DFT results

the transition state for the oxidative addition reaction MoI4 + Si2H6 → Mo(SiH3)2I4 in the gas phase (reaction step 1 of 2 on the singlet potential energy surface) was studied in ωB97X-V (remark: spin-contaminated), where its magnitude of the imaginary frequency equals 66 cm-1, its Mo-H distance (additional bond between the two reactants) equals 1.99 Å, its Mo-H Mayer bond order (additional bond between the two reactants) equals 0.26, its total Hirshfeld charge on the first reactant's atoms equals -0.02 e and its magnitude of the net spin population on the first reactant's atoms equals 0.04.

Within ωB97X-D3(BJ), the transition state of the gas-phase silylation Rh(hfac)(CO)2 + SiH2Cl2 → Rh(SiHCl2)(CO)2 + Hhfac (singlet path, step 2 of 2; Hhfac: hexafluoroacetylacetone (enol), hfac: hexafluoroacetylacetonate) is found to have a magnitude of the imaginary frequency of 88 cm-1, a Rh-H distance (additional bond between the two reactants) of 1.51 Å, a Rh-H Mayer bond order (additional bond between the two reactants) of 0.82 and a total Hirshfeld charge on the first reactant's atoms of 0.05 e.

the transition state of the gas-phase protolysis Pt(CH3)3Cp + HBr → Pt(CH3)3Br + CpH (singlet-state reaction) was studied in ωB97X-D3(BJ), where its magnitude of the imaginary frequency equals 93 cm-1 and its total Hirshfeld charge on the first reactant's atoms equals -0.01 e.

Within ωB97X-D3(BJ), the transition state of the gas-phase protolysis Rh(MeCp)(chd) + CH3SH → Rh(CH3S)(chd) + MeCpH (singlet path; MeCpH: 1-methylcyclopentadiene, chd: 1,3-cyclohexadiene) is found to have a magnitude of the imaginary frequency of 1026 cm-1 and a total Hirshfeld charge on the first reactant's atoms of 0.06 e.

the transition state of the gas-phase oxygen transfer Rh(acac) + N2O → RhO(acac) + N2 (triplet path; acac: acetylacetonate) was studied in ωB97X-D3(BJ), where its magnitude of the imaginary frequency equals 450 cm-1, its Rh-N distance (shorter additional bond between the two reactants) equals 2.31 Å, its Rh-N Mayer bond order (shorter additional bond between the two reactants) equals 0.29, its Rh-N distance (longer additional bond between the two reactants) equals 3.24 Å, its Rh-N Mayer bond order (longer additional bond between the two reactants) equals 0.15 and its total Hirshfeld charge on the first reactant's atoms equals 0.09 e.

Within ωB97X-D3(BJ), the transition state of the gas-phase ligand exchange TaH3Cp2 + AlCl3 → TaH2Cp2Cl + AlHCl2 (singlet-state reaction) is found to have a magnitude of the imaginary frequency of 220 cm-1, a Ta-Al distance (additional bond between the two reactants) of 3.51 Å, a Ta-Al Mayer bond order (additional bond between the two reactants) of 0.17 and a total Hirshfeld charge on the first reactant's atoms of 0.42 e.

Within ωB97X-D3(BJ), the transition state of the gas-phase silylation Cu(iPr-amd) + Si2Cl6 → Cu(SiCl3) + SiCl3N(C(CH3)(NCH(CH3)2))(CH(CH3)2) (singlet path; iPr-amd: N,N'-diisopropylacetamidinate) is found to have a magnitude of the imaginary frequency of 75 cm-1, a Cu-Cl distance (additional bond between the two reactants) of 2.20 Å, a Cu-Cl Mayer bond order (additional bond between the two reactants) of 0.65 and a total Hirshfeld charge on the first reactant's atoms of 0.39 e.

the Ga(C2H5)2(OH) + H2O → Ga(C2H5)(OH)2 + C2H6 protolysis transition state in the gas phase (singlet-state reaction) was studied in ωB97X-D3(BJ), where its magnitude of the imaginary frequency equals 1410 cm-1, its Ga-H distance (additional bond between the two reactants) equals 1.83 Å, its Ga-H Mayer bond order (additional bond between the two reactants) equals 0.13 and its total Hirshfeld charge on the first reactant's atoms equals 0.04 e.

the transition state for the oxidative addition reaction Mo(C6H6)(CO)2 + H2O → MoH(C6H6)(OH)(CO)2 in the gas phase (singlet-state reaction) was studied in ωB97X-D3(BJ), where its magnitude of the imaginary frequency equals 1180 cm-1, its C-H distance (additional bond between the two reactants) equals 1.65 Å, its C-H Mayer bond order (additional bond between the two reactants) equals 0.23 and its total Hirshfeld charge on the first reactant's atoms equals 0.19 e.

Within ωB97X-D3(BJ), the transition state of the gas-phase ligand exchange ZrF4 + BCl3 → ZrClF3 + BCl2F (singlet path, step 1 of 2) is found to have a magnitude of the imaginary frequency of 165 cm-1 and a total Hirshfeld charge on the first reactant's atoms of -0.08 e.

the first transition state in the aqueous cleavage of the Si-N bond of Si(NHSiH3)2(OH)-NHSiH3 (a cluster model of silicon nitride) by F⁻ with NH4⁺ (3 further explicit waters, etchant at 1 mol/L, its parts already together, associative path; at this point: Si-F forms) was studied in B3LYP-D4/C-PCM, where its magnitude of the imaginary frequency equals 124 cm-1, its Si-F distance (forming bond) equals 2.172 Å and its angle between the forming bond and the bond to the leaving group equals 83 degrees.

Within ωB97X-D3(BJ), the transition state of the gas-phase addition MoOCl4 + SiH3N(CH3)2 → Mo(N(CH3)2)(SiH3O)Cl4 (singlet-state reaction) is found to have a magnitude of the imaginary frequency of 182 cm-1 and a total Hirshfeld charge on the first reactant's atoms of -0.09 e.

Within ωB97X-D3(BJ), the transition structure for formation of SiHF3 and SiHCl2F via gas-phase ligand exchange of SiF4 with SiH2Cl2 (singlet-state reaction) is found to have a magnitude of the imaginary frequency of 190 cm-1, a Si-Si distance (additional bond between the two reactants) of 2.74 Å, a Si-Si Mayer bond order (additional bond between the two reactants) of 0.22 and a total Hirshfeld charge on the first reactant's atoms of -0.10 e.

the transition state for the oxidative addition reaction W(CO)5 + HBr → WHBr(CO)5 in the gas phase (reaction step 1 of 2 on the singlet potential energy surface) was studied in ωB97X-D3(BJ), where its magnitude of the imaginary frequency equals 336 cm-1 and its total Hirshfeld charge on the first reactant's atoms equals 0.02 e.

Within ωB97X-D3(BJ), the transition state of the gas-phase reaction RuCp2 + Si(OH)(OSiH3)3 → RuCp(OH) + Si(OSiH3)3(cyclo[CHCHCHCHCH]) (singlet path, step 2 of 2; second reactant: a molecular model of a lone silanol; surface modeled: silica) (remark: another of the model's groups binds in the highest saddle, which may lie too low) is found to have a magnitude of the imaginary frequency of 36 cm-1, a Ru-O distance (additional bond between the two reactants) of 2.27 Å, a Ru-O Mayer bond order (additional bond between the two reactants) of 0.18 and a total Hirshfeld charge on the first reactant's atoms of 0.31 e.

Within ωB97X-D3(BJ), the transition state of the gas-phase protolysis Co(Me-amd)2 + N2H4 → Co(Me-amd)(NH2NH) + HMe-amd (quartet path; HMe-amd: N,N'-dimethylacetamidine, Me-amd: N,N'-dimethylacetamidinate) is found to have a magnitude of the imaginary frequency of 993 cm-1, a total Hirshfeld charge on the first reactant's atoms of 0.05 e and a net spin population on the first reactant's atoms of 2.90.